According to optB88-vdW//rev-vdW-DF2, CH2C(CH)CH2 adsorbed on Mo(111) (remark: the same calculation in rev-vdW-DF2 missed its lab check) has a formation energy (against CH4(g) and H2(g)) of 2.84 eV.
At the PBEsol + Kubo-Greenwood level, chlorine atoms randomly occupying ruthenium lattice sites in RuAl (ruthenium aluminide) (Pm-3m) (concentration 24% on the ruthenium sublattice, 11.8 per 100 sites overall, frozen ions, orientationally averaged) (remark: not checked against measurements; the true value may be far higher, owing to localization; the lattice partly rebuilt itself on relaxing) shows a residual resistivity of 289 μΩ cm and a residual resistivity per defect concentration of 25 μΩ cm per % of sites.
At the a collision-limit estimate on ωB97M(2)//PBE0-D3(BJ) level, the gas-phase reaction MoCl4(PMe3)2 → MoCl3(PMe3)2 + Cl (remark: not checked against measurements) shows a log10 of an upper bound on the high-pressure rate constant in s⁻¹ (200 °C) of -18.5, a log10 of an upper bound on the high-pressure rate constant in s⁻¹ (300 °C) of -12.4 and a log10 of an upper bound on the high-pressure rate constant in s⁻¹ (400 °C) of -8.1.
At the HSE06 on r²SCAN+rVV10 geometries level, HfO2, tetragonal, S.G. P42/nmc, 6.25% of cation sites occupied by Ce (-3% biaxial strain relative to the polar phase's (001) plane, lowest-energy orientation for this phase, one Hf30Ce2O64 SQS cell) (remark: not checked against measurements) shows a calculated band gap (counting any defect levels) of 4.3 eV.
According to harmonic transition-state theory on RPBE//rev-vdW-DF2, SiClCH3* decomposition to CH3* + SiCl* on an Si-terminated IrSi(011) slab with axes labelled so that b < a < c has a log10 of the forward rate constant in s⁻¹ (200 °C) of 3.2, a log10 of the forward rate constant in s⁻¹ (300 °C) of 4.9, a log10 of the forward rate constant in s⁻¹ (400 °C) of 6.1 and a log10 of the backward rate constant in s⁻¹ (300 °C, per site at unit coverages) of 3.6.
According to DD-r²SCAN + one-dimensional multiphonon theory with HSE06 coupling, a substitutional Ge impurity at the Al site (GeAl) in AlN (aluminum nitride) (net spin moment: 1 μB for charge 0, 0 μB for charge -1) (remark: one charge is never the lowest (negative U); one vibration describes it poorly; near or past the s-wave limit, so it only shows fast capture; depends on where the coupling is taken; such values missed their lab check badly, and real capture can be far faster) has a direct multiphonon capture cross-section at 300 K (electron capture at charge 0) of 2.6e-13 cm².
According to HSE06 on r²SCAN geometries, interstitial Ni at the ⟨a+c⟩ mixed TD in GaN (gallium nitride) (P63mc) (b = 1/3⟨11-23⟩, line direction [0001], slip plane (1-100), lowest-energy core found, one defect every 10.4 Å along the line) (remark: not checked against measurements) has a most stable charge state (at the core, Fermi level at mid-gap) of 1 e, a most stable charge state (in the bulk, Fermi level at mid-gap) of 1 e, a transition level above the bulk valence band (+2/+1, at the core) of 1.13 eV, a transition level above the bulk valence band (+1/0, at the core) of 1.79 eV, a transition level above the bulk valence band (0/-1, at the core) of 2.37 eV and a transition level above the bulk valence band (+2/+1, in the bulk) of 1.30 eV.
At the r²SCAN+rVV10 level, polar Pca2₁ Hf0.5Zr0.5O2 containing Sc on 6.25% of cation sites together with compensating O-site vacancies on 1.56% of O sites (0% biaxial strain relative to the polar phase's (001) plane, lowest-energy orientation for this phase, one Hf15Zr15Sc2O63 SQS cell) shows a mean Bader charge of Sc of 2.12 e, a mean Bader charge of Hf of 2.73 e, a mean Bader charge of Zr of 2.69 e and a mean Bader charge of O of -1.36 e.
According to r²SCAN+rVV10, atomic N adsorbed on bare bixbyite Y2O3(111) (surface concentration 0.52E14 cm-2) (remark: not checked against measurements) has an adsorption energy (negative if bound) of -1.94 eV and an adsorption energy (against half a free N2 molecule) of 2.85 eV.
According to ωB97M-V//ωB97X-D3(BJ), the gas-phase reaction GaCl3(C2H4)⁻ → GaCl2(C2H4) + Cl⁻ (remark: not checked against measurements) has a dissociation energy at 0 K of 2.59 eV.
According to r2SCAN meta-GGA, an O atom (bonded to 1 In, 1 Ga and 2 Zn; 3.46 Å from the defect) at an O vacancy holding one H (charge +1; as H on metal; the missing O was bonded to 3 In and 1 Zn; nearest metals Zn at 1.9 Å, In at 2.2 Å, In at 2.3 Å, In at 2.7 Å and Zn at 3.6 Å) in non-crystalline In–Ga–Zn oxide with [In]:[Ga]:[Zn] = 1:1:2 (remark: such values missed their lab check; a learned potential made the glass; includes a lasting rearrangement of the glass) has a quadrupole coupling C_Q of ¹⁷O of -1.77 MHz and a field-gradient asymmetry η of 0.62.
At the HSE06 on r²SCAN geometries level, an O atom (bonded to 1 In and 2 Ga; 3.01 Å from the defect) at an O vacancy holding one H (charge +1; as H on metal; the missing O was bonded to 1 In and 2 Ga; nearest metals Ga at 2.1 Å, In at 2.3 Å, Ga at 2.7 Å, Ga at 3.3 Å and In at 3.5 Å) in amorphous In-Ga oxide (In:Ga = 3:1) (remark: such values missed their lab check; a learned potential made the glass) shows a quadrupole coupling C_Q of ¹⁷O of 3.67 MHz.
According to rev-vdW-DF2 with spin-orbit coupling, a stack of α-In2Se3-type In2S3 (fourfold side down), α-In2Se3-type In2S3 (fourfold side down) and α-In2Se3-type In2S3 (fourfold side up) (bottom to top) in AbBcA BaAcB AcBbA stacking (site order: bottom to top, uppercase = anion) (remark: not checked against measurements; rough, as the gap is nearly or fully closed) has a share of the conduction band minimum on layer 2 from the bottom of 10 % and a share of the conduction band minimum on layer 3 from the bottom of 2 %.
According to ωB97M-V//ωB97X-D3(BJ), the gas-phase dissociation InMe2(AsH3)⁻ → InMe(AsH3) + CH3⁻ (remark: not checked against measurements) has a dissociation energy at 0 K of 2.33 eV.
According to HSE06 on r²SCAN+rVV10 geometries, substitutional Ca on the Ga site at the 180° domain wall lying in the (10-10) plane of wurtzite GaN (IDB* zigzag wall, q = -1, 99 Å² of wall per defect, wall kept planar as it moves) (remark: not checked against measurements; uncorrected for its images' field, which can attract the wall) has a barrier for the wall to step through the defect (easier direction) of 3.419 eV, a barrier for the wall to step through the defect (harder direction) of 3.792 eV, a highest overall climb for the wall to pass the defect (easier direction) of 3.710 eV and a highest overall climb for the wall to pass the defect (harder direction) of 3.792 eV.
According to r2SCAN meta-GGA, a Zn atom (bonded to 4 O; 3.89 Å from the defect) at an O vacancy (charge 0; the missing O was bonded to 1 In and 3 Zn; nearest metals Zn at 1.6 Å, Zn at 1.8 Å, In at 1.9 Å, Zn at 2.5 Å and Ga at 3.3 Å) in amorphous InGaZnO4 (remark: such values missed their lab check; a learned potential made the glass; the sign means little, as η is near 1) has a quadrupole coupling C_Q of ⁶⁷Zn of -24.8 MHz and a field-gradient asymmetry η of 0.91.